DFT results

According to LDA, MgSn$_{2}$I$_{6}$ (P$\bar{3}$1m) has an average volume per atom of 36.4 Å³ per atom.

At the LDA level, 2H-barium manganese trioxide (P6$_{3}$/mmc) (remark: not the ground state) shows a theoretical bandgap energy of 0.00 eV.

At the revTPSS level, In$_{3}$AlN$_{2}$Sb$_{2}$ (Pmm2) (remark: doubtful: it includes the strain energy of another functional's geometry) shows a formation energy from the elements of 0.11 eV/atom.

According to r²SCAN, Zn4TeSSe2 (P3m1) (2 + 2 superlattice) has a formation energy from the elements of -0.77 eV/atom.

According to LDA, a freestanding sheet of BiSbSeTe$_{2}$ (two layers, turned 180°, Te over Sb) (remark: doubtful) has an electron affinity χ of 4.75 eV.

According to PBEsol, Pb$_{2}$HfTiN$_{4}$ (Cm) (1 + 1 superlattice) has an average electron effective mass of 0.45 m0.

According to SevenNet-0 (machine-learned potential), Sr$_{2}$NbTiO$_{6}$ (P4/mmm) has an average volume per atom of 13.0 Å³ per atom.

At the PET-OMat-S (machine-learned potential) level, MoWGe$_{2}$Si$_{2}$ (Cmmm) (1 + 1 superlattice) shows a compression modulus of 183 GPa.

According to LAK, a freestanding sheet of gallium monoselenide (two layers, turned 180°, Se over Se) has an E$_{vac}$ − E$_{VBM}$ of 5.89 eV.

According to PET-MAD-S 1.6 (machine-learned potential), Y$_{2}$AlGaN$_{4}$ (P3m1) (1 + 1 superlattice) has a formation energy from the elements of -1.23 eV/atom.

At the PBEsol level, SnGeSi6 (P3m1) (3 + 3 superlattice) shows an average volume per atom of 21.9 Å³ per atom.

At the PBE level, HfTaZr$_{2}$Nb$_{2}$N$_{6}$ (P3m1) (1 + 1 superlattice) shows a mean density of states in a window of roughly ±0.4 eV centred on E$_{F}$ of 0.388 states/eV per atom.

At the rSCAN level, LaBiTe$_{2}$F$_{2}$ (P3m1) (1 + 1 superlattice) shows a reciprocal of the direction-averaged inverse hole effective mass of 0.978 m0.

At the PBEsol level, TiMoN2 (P-6m2) shows an average volume per atom of 9.7 Å³ per atom.

At the PBE+D3(BJ) level, a freestanding sheet of indium(II) sulfide (two layers, turned 180°, S over S) shows a lattice parameter along the a axis of 3.868 Å, an average nearest-neighbor distance of 2.534 Å, a distance between the outermost atomic planes of 13.99 Å and a center-to-center interlayer distance of 8.796 Å.

According to r2SCAN+D3(BJ), a freestanding sheet of Ge$_{2}$P$_{2}$Te (two layers, parallel, P over P) has a mean density of states in a window of roughly ±0.2 eV centred on E$_{F}$ of 0.247 states/eV per atom.

According to r²SCAN, lead hafnium oxide (P4mm) (remark: doubtful: it includes the strain energy of another functional's geometry) has a formation energy from the elements of -2.88 eV/atom.

At the rigid-ion Morse (force field) level, Cu2ScAlO4 (P-3m1) (1 + 1 superlattice) shows an average volume per atom of 11.3 Å³ per atom.

According to r2SCAN+rVV10, a sheet of Bi2Te3 (two layers, turned 180°, Te over Te) has an E$_{vac}$ − E$_{VBM}$ of 5.47 eV.

According to r2SCAN+D3(BJ), Zn$_{2}$TeSe (P3m1) has a reciprocal of the direction-averaged inverse hole effective mass of 0.279 m0.

At the HSE06 level, a sheet of Cd2PCl (two layers, turned 180°, Cd over Cd) (remark: doubtful) shows an electron affinity χ of 4.54 eV.

At the MACE-MPA-0+D3(BJ) (machine-learned potential) level, Li2SrTaNbO7 (P4/mmm) (2 + 2 superlattice) shows a compression modulus of 119 GPa.

At the AM05 level, MoWN$_{2}$ (P$\bar{3}$m1) (1 + 1 superlattice) shows a theoretical bandgap energy of 0.00 eV.

At the SevenNet-0 (machine-learned potential) level, AlZnFe$_{2}$Co$_{4}$ (P4/mmm) (1 + 1 superlattice) shows a compression modulus of 185 GPa.